Simulation summary

La2ZnPdO6 [P21/c] by r2SCAN + SOC => intrinsic conductivity normalised by the scattering time τ along the axis of highest σ at 900 K 0.00052 ×10¹⁸ per Ω m s, σ/τ (no doping, second principal direction, T = 900 K) 0.00045 ×10¹⁸ per Ω m s, lowest principal conductivity over scattering time at 900 K without doping 0.00043 ×10¹⁸ per Ω m s
rhombohedral ordered MgTe0.75Se0.25 [R3m] by r2SCAN meta-GGA => powder d_eff 6.97 pm/V, max. d_SHG (all polarizations parallel) 9.53 pm/V, nonlinear optical Miller delta δM 0.124 pm/V